CrNi5 [P-62m]
functional: DFT (PBEsol)
density of states N(E) averaged over approximately E_F ± 0.4 eV: 1.505 states/eV per atom
spin polarization near the Fermi level: 1.92 %
highest spin magnetic moment among all atomic sites: 0.301 Bohr magnetons